formula, space group, system, method, remark, result
ordered Ga₀.₇₅Al₀.₂₅N, #12, lattice parameters set to Sc₃AlN₄ values, r²SCAN, -, hole mass (harmonic mean over directions) 0.817 m_e
ordered PbS₀.₅Se₀.₅, #166, -, LDA, -, energy of formation -0.56 eV/atom
Si3H, P-3m1, -, TASK, -, computed band gap 1.41 eV
rock salt vanadium monoxide, #225, -, PBEsol, doubtful: the cell is unstable against strain in DFT, elastic constant C11 515.3 GPa; elastic constant C12 154.3 GPa; elastic constant C44 -74.86 GPa
WGeSi, #8, [001] axis strained uniaxially by -0.8%, PBEsol, -, volume 14.1 Å³/atom
Ag2TaNbO6, R-3, -, PBE, -, density 7.859 g/cm³; mean distance to the nearest neighbour 2.093 Å; lattice constant a 5.552 Å; lattice constant c 13.91 Å; mean distance from the Ag site to its 3 nearest neighbours 2.448 Å
In5AlN6, Cm, at 2.5 GPa, HSE06@PBE, -, computed smallest direct gap 1.172 eV
ordered Zr₀.₅Ti₀.₅C, #187, -, r²SCAN, -, density of states within about 0.2 eV of the Fermi level 0.127 states/eV per atom
CoAuInBi, #31, strained +4.5% in shear between [001] and [010], r²SCAN, -, computed band gap 0.00 eV
RbCu₃HfSe₄, #215, -, PBEsol, -, volume 26.5 Å³/atom
CdZnSn2O6, R3, +2.25% shear strain between [1-100] and [0001], PBE, -, energy relative to the unstrained cell 0.436 meV/atom; shear stress 0.479 GPa
Ru₄Ir₃, #156, [112̄0] axis strained uniaxially by -0.75%, LDA, -, density of states within about 0.4 eV of the Fermi level 0.873 states/eV per atom